Q: What does r2SCAN give for the Pb_Ga defect (site 2 of 5) in ordered GaAs0.8Sb0.2 in Cm (site fraction 1/15) (remark: doubtful)?
A: The c-axis length is 16.87 Å.

Task: estimate the PBEsol result for Sb substituting for Cd (next to 1 Se and 3 Te) in Cd3ZnSeTe3 in Pmm2 (1 in 12) (remark: doubtful: the moment doesn't fit the electron count, so bands are partly filled on this k-mesh).
Answer: net spin magnetic moment per cell 0.750 μB and largest single-site spin moment (m_max) 0.215 μB

Q: What does HSE06 give for the As_Si defect in Mg2SiO4 (magnesium orthosilicate) in Cmc2_1 (site fraction 1/6)?
A: The unit cell dimension a is 2.804 Å, the b lattice parameter is 9.457 Å, the c-axis length is 9.396 Å, the average bond length at the dopant site (6 nearest neighbors) is 1.980 Å and the relative change in mean atomic volume is 2.955 %.

Q: What does r2SCAN give for a (110) film of Ru2CoCuAl4 (about 8 Å thick, with Ir for the outermost Al)?
A: The net magnetization is 0.17 μ_B/atom.

Task: estimate the TM result for a two-dimensional crystal of WMoS2Te2 in Pm (number of layers: 2) (remark: doubtful).
Answer: CBM depth below vacuum 5.04 eV

Task: estimate the LDA result for V2CuGa in P2_1/m (remark: doubtful: it includes the strain energy of another functional's geometry).
Answer: formation energy per atom -0.10 eV/atom

Q: What does HSE06 give for the Ga_i^0 defect in Zr5Ga2Sb in Fmmm (32 atoms per supercell)?
A: The density of states within about 0.4 eV of the Fermi energy is 0.710 states/eV per atom.

Q: What does HSE06 give for the (1 0 0) surface plane of CaAuInGa in C2/m (t_film = 15.6 Å)?
A: The work function Φ is 3.21 eV.

Task: estimate the r2SCAN result for CoRuAg3Cu3 in P2/m.
Answer: net magnetization 0.37 μ_B/atom

Q: What does SevenNet-l3i5 (machine-learned potential) give for the Si_P defect in Ag2CuPSe4 in I-4 (site fraction 1/5)?
A: The energy of substitution is -1.09 eV.

Task: estimate the r2SCAN result for Bi substituting for Ca in orthorhombic CaVO3 in Pnma (1 in 8).
Answer: unit cell dimension a 5.378 Å, b lattice parameter 7.558 Å, c-axis length 5.314 Å, average bond length at the dopant site (8 nearest neighbors) 2.481 Å and relative change in mean atomic volume 2.198 %

Task: estimate the LDA result for the (0 0 1) surface plane of V2TiMoO8 in Immm (t_film = 9.8 Å) (remark: doubtful: it includes the strain energy of another functional's geometry).
Answer: surface energy γ 0.95 J/m2